With TM, we obtain for the V_Bi^0 defect in Sr2ZnAsBi [Cmc21, #36] (calculated in a cell of 30 atoms) a calculated largest eigenvalue gap in the neighborhood of the Fermi level of 0.366 eV and a calculated gap between the highest occupied and lowest unoccupied levels of 0.000 eV.

Calculations on the Sn_Ga defect in MgGaAlO4 [C2/m, #12] (1/6 substitution) with PBEsol yield a substitutional energy of 3.3 eV.